HSE06 hybrid DFT predicts that Ag1 Ba1 Bi1 S2 Se1 (space group Pm) has an average bond length from Se to its 5 closest atoms of 3.054 angstrom and an average bond length from S to its 5 closest atoms of 2.918 angstrom.